interstitial molecular H2 in amorphous In-Ga-Zn-O with In:Ga:Zn of 10:1:1, mean across sites adjacent to voids
functional: HISS
remark: a learned potential made the glass; not checked against measurements
minimum energy barrier for a single hop from H2 to one H on a metal atom plus a hydroxyl, charge 0: 0.54 eV
lowest single-hop diffusion barrier for H2 (q = 0): 1.00 eV

AlMe3 adsorbed on β-Si3N4(0001) with 6.0 Cl and 6.0 NH per nm², coverage 0.67 per nm², reacted: split into AlC2H6Cl (with Cl from the surface, unbound) and CH3 (on Si), 1 Al-C bond opened
functional: ωB97M-V//r2SCAN+rVV10
remark: not checked against measurements; counts from the monomer, though the vapour can be largely dimers; other products may be lower
reactive adsorption energy relative to the gas-phase molecule (negative = exothermic): -1.32 eV

Ni2Si in Pnma, jump of one host Si atom into a neighboring Si vacancy, 3.11 Å jump with fractional vector -0.5, 0, 0.27
functional: RPBE
remark: not checked against measurements; may depend on the cell's size
saddle-point energy relative to the initial state: 1.90 eV

Si–Ge oxidation by HO2⁻(aq) in SiGe modeled as the SiH2(OH)-Ge(SiH3)3 cluster, stepwise oxidation mechanism, 3 additional explicit waters, etchant concentration 1 mol/L
functional: ωB97M-V/C-PCM//B3LYP-D4
remark: this method missed its lab check; the change with temperature is unreliable; ωB97M-V's barriers for Ge and SiGe are far above those from measured etch rates
log10 of the Eyring rate constant per bond (s⁻¹) at 80 °C and 1 M etchant: 8.4

wurtzite GaN with Li on 4.17% of the cation sites and Nb on 4.17% of the cation sites, stress-free, one quasi-random Ga44Li2Nb2N48 cell
functional: r2SCAN+rVV10
remark: not checked against measurements
k_t²: 2.0 %

Pca2₁ Hf0.5Zr0.5O2 with Gd on 3.12% and Ta on 3.12% of the cation sites, no applied stress, random alloy modelled by one Hf15Zr15GdTaO64 SQS, single-domain, axis convention: 1 the longest axis, 3 parallel to P on the fluorite-referenced branch
functional: r2SCAN+rVV10
remark: not checked against measurements
d33: -2.5 pm/V
d31: -2.9 pm/V
d32: -2.3 pm/V
d15: -2.8 pm/V
d24: 7.6 pm/V
d33,f with in-plane substrate clamping, along c: -4.18 pm/V

Si vacancy with added 4 H near the interface of nitrided SiO2 on 4H-SiC(11-20), interface 1, depth 2.2 Å on the 4H-SiC side
functional: HSE06
remark: one site in one model; the defect moves or rebonds away from this site; not checked against measurements
binding energy (positive if bound) relative to 4 separate atoms of interstitial H 6.8 Å into the 4H-SiC (Fermi level at the VBM of 4H-SiC): 6.29 eV

Ge(100)-(2×1):H with one H bonded to each Ge of every dimer, band of the antisymmetric C-H stretch of CH3 bonded to N (2 modes per cell) at the reacting site after the step Ge-H* + SiMe3(NMe2) → Ge-NMe2* + SiHMe3, lateral cell size 1.3 nm²
functional: rev-vdW-DF2
remark: the product may have lower forms
mean bond distance of the stretching bonds: 1.104 Å